A neutral vacancy on the phosphorus sublattice in ordered GaP0.25As0.75 (space group P-4m2) (32-atom cell, chemical potentials of the pure elements) was studied in r2SCAN, where its formation energy equals 3.58 eV.